crystal, space group, functional, remark, result
SnRbCs₂F₆, "R3̄m, rhombohedral", DFT-r2SCAN, -, average Cs Bader charge 0.92 e; average Rb Bader charge 0.90 e; average Sn Bader charge 2.22 e; average F Bader charge -0.82 e
CoLuGe₂, "Cmcm, orthorhombic", DFT-r2SCAN, -, mean interband ε″ (800–2500 nm) 22
Sn₄MnSe₅, "I4, tetragonal", r2SCAN+rVV10 shifted to the HSE06 gap, -, "calculated absorption threshold measured from the band-gap energy 0.14 eV; direct absorption edge (α = 10 μm⁻¹) 1.32 eV; α_dir(589 nm) 54 per μm; ideal solar cell efficiency η (thickness L = 0.5 μm, direct absorption) 18.8 %"
GaLa₄AsSe₂, "P2/m, monoclinic", r2SCAN+rVV10, -, modulus of rigidity (G) 35.9 GPa; elastic modulus (E) 91.0 GPa; Poisson's ratio ν 0.27; crystal density 6.07 g/cc; modulus of hydrostatic compression 64.9 GPa; elastic anisotropy (universal index) 1.5
V6PtAu, Pm-3, DFT-r2SCAN, -, "normalized volume derivative of the magnetic moment, (V/M)(dM/dV) 4.31; modulus of hydrostatic compression 182 GPa"
Au₆Cu₅, "Immm, orthorhombic", DFT-r2SCAN, "metallic, and in good metals electrons carry most of the heat", "bulk/shear modulus ratio 6.26; compressional wave velocity 3.40 km/s; vt 1.23 km/s; mean sound velocity vm 1.40 km/s; Debye temperature 168 K; κph,min 0.53 W/m·K"
Zn₂Sr₂O₂TeS, "P3m1, trigonal", DFT-HSE06, -, calculated smallest direct gap 1.61 eV; calculated Eg (with SOC) 1.30 eV; calculated lowest direct bandgap including spin-orbit interaction 1.30 eV
GaRhNiMn, "F4̄3m, cubic", DFT-r2SCAN, -, imaginary dielectric function ε2 (interband only) at 3 eV 11; imaginary dielectric function ε2 (interband only) at 5 eV 8.1
C₂₀H₄₀Cl₂CoN₈O₆, "P1̄, triclinic", r2SCAN+rVV10, -, spin splitting between the valence band edges 0.24 eV; absolute difference between majority- and minority-spin CBM energies 1.77 eV
SnHg₂GeAs₄, "I4̄, tetragonal", r2SCAN+rVV10, -, modulus of rigidity (G) 27.6 GPa; elastic modulus (E) 71.9 GPa; Poisson's ratio ν 0.30; crystal density 6.98 g/cc; modulus of hydrostatic compression 61.0 GPa; elastic anisotropy (universal index) 0.76
AgGa5Se8, C2, DFT-r2SCAN, -, hole mass 14° off [101] 0.63 m₀; hole mass 13° off [101̄] 1.1 m₀; hole effective mass along the b axis 1.4 m₀
Mo₅V₆Ta, "Cmmm, orthorhombic", DFT-r2SCAN, -, unscreened Drude plasma frequency ħω_p 6.34 eV; lowest unscreened intraband plasma energy over electric-field directions 5.67 eV; lowest plasmon excitation energy 11.22 eV; Q_LSP (−ε′/ε″) at 633 nm 0.01; solar absorptance of an opaque sample 33 %; luminous transmittance of a 10 nm thick film 15 %